First-principles data

HSE06 on r²SCAN geometries run on InGaZnO4 in the amorphous phase, O atom (bonded to 2 In, 1 Ga and 1 Zn; 3.54 Å from the defect) at interstitial H (charge -1; as H on metal; nearest metals Ga at 1.7 Å, Zn at 1.7 Å, Zn at 2.8 Å, Ga at 3.1 Å and Zn at 3.2 Å) (remark: such values missed their lab check; a learned potential made the glass; usually not the lowest form at this charge) finished: C_Q (e²qQ/h) of ¹⁷O = 3.12 MHz